First-principles data

compound & method & remark & energy change of the surface reaction, each species adsorbed on its own [eV] \\
\hline
the reaction CH3CHC* → CH2CHC* + H* on Ru(10-15) & RPBE//rev-vdW-DF2 & not checked against measurements & -0.48 \\
the reaction SiHCl* → SiCl* + H* on Mo(110) & r²SCAN+rVV10//rev-vdW-DF2 & not checked against measurements & -0.51 \\